compound & symmetry & theory & longitudinal elastic constant cl (input to AMSET) [GPa] \\
\hline
orthorhombic Cd3 S2 Se1 & Fdd2, orthorhombic & strained cells' stresses (r2SCAN+rVV10) & 81 \\